Computed values

We ran r²SCAN on HSE06 geometries on Hg on Al's site in α-Al2O3 (R-3c) (charge +2, spin 1/2, about C1 symmetry, nucleus: Hg with 6 O at 2.00 to 2.18 Å, part of the defect, 2.18 Å from the atom with the most spin) (remark: the isotropic part lacks core polarization) and found that its A_iso(¹⁹⁹Hg) is -918 MHz and its anisotropic ¹⁹⁹Hg hyperfine constant b (A∥ = a + 2b) is 99.8 MHz.
When mercury replacing germanium in rutile germanium dioxide (P42/mnm, #136) (charge 0, spin 1, about D2h symmetry, nucleus: Hg with 6 O at 2.06 to 2.08 Å, part of the defect and with the most spin) is calculated with DD-PBE0 on HSE06 geometries (remark: the isotropic part lacks core polarization), the A_iso(¹⁹⁹Hg) is -1314 MHz and the anisotropic ¹⁹⁹Hg hyperfine constant b (A∥ = a + 2b) is -21.5 MHz.